With PBE, we obtain for GaAs (gallium monoarsenide) in P-3m1, trigonal a DOS within ~0.4 eV of EF of 0.476 states/eV per atom. With r2SCAN, we obtain for a neutral missing Ti atom (v_Ti) (site 2 of 2) in HfSi8Ti3 in Amm2, orthorhombic (36-site supercell) a DOS within ~0.4 eV of EF of 0.248 states/eV per atom.